DFT results

AlTi36N40 in P-4, no. 81
functional: r2SCAN
elongation of the equilibrium crystal shape: 1
Wulff shape flatness: 1.1
proportion of the equilibrium particle surface occupied by the dominant facet type: 53 %
Wulff-averaged surface energy: 1.46 J m⁻²
energy of formation for a particle 5 nanometres in size: -1.752 eV atom⁻¹
sphericity Ψ of the equilibrium particle shape: 0.82

Ti3GaO in Cmcm, no. 63
functional: r2SCAN
elongation of the equilibrium crystal shape: 1.13
Wulff shape flatness: 1.02
proportion of the equilibrium particle surface occupied by the dominant facet type: 41 %
Wulff-averaged surface energy: 1.92 J m⁻²
energy of formation for a particle 5 nanometres in size: -1.249 eV atom⁻¹
sphericity Ψ of the equilibrium particle shape: 0.93

Ti24Ge5N21 in R3m, no. 160
functional: r2SCAN
elongation of the equilibrium crystal shape: 1
Wulff shape flatness: 10.60
proportion of the equilibrium particle surface occupied by the dominant facet type: 85 %
Wulff-averaged surface energy: 0.53 J m⁻²
sphericity Ψ of the equilibrium particle shape: 0.42

Ba6Sn7S20 in C2/c, no. 15
functional: r2SCAN+rVV10
remark: with most of the surface rearranged
elongation of the equilibrium crystal shape: 1.18
Wulff shape flatness: 1.02
proportion of the equilibrium particle surface occupied by the dominant facet type: 20 %
Wulff-averaged surface energy: 0.54 J m⁻²
energy of formation for a particle 5 nanometres in size: -1.160 eV atom⁻¹
sphericity Ψ of the equilibrium particle shape: 0.94

Co5Ni4 in I4/mmm
functional: r2SCAN
elongation of the equilibrium crystal shape: 1.04
Wulff shape flatness: 1
proportion of the equilibrium particle surface occupied by the dominant facet type: 56 %
Wulff-averaged surface energy: 2.39 J m⁻²
energy of formation for a particle 5 nanometres in size: 0.202 eV atom⁻¹
sphericity Ψ of the equilibrium particle shape: 0.94

Cs2K2Mg3F10 in I4/mmm, no. 139
functional: r2SCAN+rVV10
elongation of the equilibrium crystal shape: 1
Wulff shape flatness: 1.54
proportion of the equilibrium particle surface occupied by the dominant facet type: 45 %
Wulff-averaged surface energy: 0.44 J m⁻²
energy of formation for a particle 5 nanometres in size: -3.422 eV atom⁻¹
sphericity Ψ of the equilibrium particle shape: 0.82

Sr2Pt2Al in P3121, no. 152
functional: r2SCAN
elongation of the equilibrium crystal shape: 1.12
Wulff shape flatness: 1
proportion of the equilibrium particle surface occupied by the dominant facet type: 42 %
Wulff-averaged surface energy: 0.81 J m⁻²
energy of formation for a particle 5 nanometres in size: -0.803 eV atom⁻¹
sphericity Ψ of the equilibrium particle shape: 0.95

Ba7Ru8O32 in P1, no. 1
functional: r2SCAN
elongation of the equilibrium crystal shape: 1.33
Wulff shape flatness: 1.18
proportion of the equilibrium particle surface occupied by the dominant facet type: 25 %
Wulff-averaged surface energy: 0.29 J m⁻²
energy of formation for a particle 5 nanometres in size: -1.636 eV atom⁻¹
sphericity Ψ of the equilibrium particle shape: 0.88

KNaMgSnSe4 in P2/c, no. 13
functional: r2SCAN+rVV10
elongation of the equilibrium crystal shape: 1.13
Wulff shape flatness: 1.06
proportion of the equilibrium particle surface occupied by the dominant facet type: 54 %
Wulff-averaged surface energy: 0.36 J m⁻²
energy of formation for a particle 5 nanometres in size: -1.031 eV atom⁻¹
sphericity Ψ of the equilibrium particle shape: 0.84

AlTi7N8 in Fm-3m
functional: r2SCAN
elongation of the equilibrium crystal shape: 1
Wulff shape flatness: 1
proportion of the equilibrium particle surface occupied by the dominant facet type: 100 %
Wulff-averaged surface energy: 1.50 J m⁻²
energy of formation for a particle 5 nanometres in size: -1.702 eV atom⁻¹

CaFe2O4-type BaGd2O4
functional: r2SCAN
elongation of the equilibrium crystal shape: 1.1
Wulff shape flatness: 1.09
proportion of the equilibrium particle surface occupied by the dominant facet type: 23 %
Wulff-averaged surface energy: 1.01 J m⁻²
energy of formation for a particle 5 nanometres in size: -3.348 eV atom⁻¹
sphericity Ψ of the equilibrium particle shape: 0.93

CsMgBi in P4/nmm
functional: r2SCAN+rVV10
elongation of the equilibrium crystal shape: 1
Wulff shape flatness: 2.66
proportion of the equilibrium particle surface occupied by the dominant facet type: 53 %
Wulff-averaged surface energy: 0.30 J m⁻²
energy of formation for a particle 5 nanometres in size: -0.538 eV atom⁻¹
sphericity Ψ of the equilibrium particle shape: 0.79

LiAl7O2N6 in P-3m1, no. 164
functional: r2SCAN
elongation of the equilibrium crystal shape: 1
Wulff shape flatness: 2.38
proportion of the equilibrium particle surface occupied by the dominant facet type: 56 %
Wulff-averaged surface energy: 1.53 J m⁻²
energy of formation for a particle 5 nanometres in size: -1.706 eV atom⁻¹
sphericity Ψ of the equilibrium particle shape: 0.79

alpha-Al2O3 in R-3c, no. 167
functional: r2SCAN
elongation of the equilibrium crystal shape: 1
Wulff shape flatness: 1.04
proportion of the equilibrium particle surface occupied by the dominant facet type: 43 %
Wulff-averaged surface energy: 1.99 J m⁻²
energy of formation for a particle 5 nanometres in size: -3.174 eV atom⁻¹
sphericity Ψ of the equilibrium particle shape: 0.94
measured: mean surface energy 1 J/m² (from equilibrium with liquid nickel, sessile drop)

Hg3Te2Se in Imm2, no. 44
functional: r2SCAN+rVV10
elongation of the equilibrium crystal shape: 1.22
Wulff shape flatness: 1.04
proportion of the equilibrium particle surface occupied by the dominant facet type: 52 %
Wulff-averaged surface energy: 0.26 J m⁻²
energy of formation for a particle 5 nanometres in size: -0.110 eV atom⁻¹
sphericity Ψ of the equilibrium particle shape: 0.92

Nd5CdTe4 in I4/m, no. 87
functional: r2SCAN+rVV10
elongation of the equilibrium crystal shape: 1.04
Wulff shape flatness: 1
proportion of the equilibrium particle surface occupied by the dominant facet type: 58 %
Wulff-averaged surface energy: 0.67 J m⁻²
energy of formation for a particle 5 nanometres in size: -1.245 eV atom⁻¹

SnS2 in Fd-3m, no. 227
functional: r2SCAN+rVV10
remark: with most of the surface rearranged
elongation of the equilibrium crystal shape: 1
Wulff shape flatness: 1
Wulff-averaged surface energy: 0.53 J m⁻²
energy of formation for a particle 5 nanometres in size: -0.426 eV atom⁻¹
sphericity Ψ of the equilibrium particle shape: 0.98

Na2ThCl6 in P42/mnm
functional: r2SCAN+rVV10
elongation of the equilibrium crystal shape: 1.14
Wulff shape flatness: 1
Wulff-averaged surface energy: 0.22 J m⁻²
energy of formation for a particle 5 nanometres in size: -2.313 eV atom⁻¹
A({001})/A_total from the Wulff construction: 18 %

V14Cd3C7 in R3m
functional: r2SCAN
elongation of the equilibrium crystal shape: 1
Wulff shape flatness: 7.53
proportion of the equilibrium particle surface occupied by the dominant facet type: 80 %
Wulff-averaged surface energy: 0.77 J m⁻²
energy of formation for a particle 5 nanometres in size: -0.329 eV atom⁻¹
sphericity Ψ of the equilibrium particle shape: 0.50

Ca2Rh12As7 in P-6, no. 174
functional: r2SCAN+rVV10
elongation of the equilibrium crystal shape: 1
Wulff shape flatness: 1.05
Wulff-averaged surface energy: 1.66 J m⁻²
energy of formation for a particle 5 nanometres in size: -0.506 eV atom⁻¹
sphericity Ψ of the equilibrium particle shape: 0.96
A({0001})/A_total from the Wulff construction: 3 %

Rh2O3(II)-type In2O3
functional: r2SCAN
elongation of the equilibrium crystal shape: 1.02
Wulff shape flatness: 1.08
proportion of the equilibrium particle surface occupied by the dominant facet type: 25 %
Wulff-averaged surface energy: 1.42 J m⁻²
energy of formation for a particle 5 nanometres in size: -1.676 eV atom⁻¹
sphericity Ψ of the equilibrium particle shape: 0.96

Ca2CrTc2O12 in P21, no. 4
functional: r2SCAN
elongation of the equilibrium crystal shape: 1.04
Wulff-averaged surface energy: 0.29 J m⁻²
energy of formation for a particle 5 nanometres in size: -2.078 eV atom⁻¹
sphericity Ψ of the equilibrium particle shape: 0.88

Sc2Zr2N3 in C2/m, no. 12
functional: r2SCAN
elongation of the equilibrium crystal shape: 1.14
Wulff shape flatness: 1.01
proportion of the equilibrium particle surface occupied by the dominant facet type: 66 %
Wulff-averaged surface energy: 1.51 J m⁻²
energy of formation for a particle 5 nanometres in size: -1.585 eV atom⁻¹
sphericity Ψ of the equilibrium particle shape: 0.82

Ag3Zn4F12 in Im-3, no. 204
functional: r2SCAN
elongation of the equilibrium crystal shape: 1
Wulff shape flatness: 1
Wulff-averaged surface energy: 0.51 J m⁻²
energy of formation for a particle 5 nanometres in size: -2.023 eV atom⁻¹
sphericity Ψ of the equilibrium particle shape: 0.94